## ZrTeSeCl₂ (space group Cm, no. 8)
rev-vdW-DF2 results
mixing energy relative to ZrSe₂Cl₂ and ZrTe₂Cl₂ in the C2/m structure: 1.080 meV/atom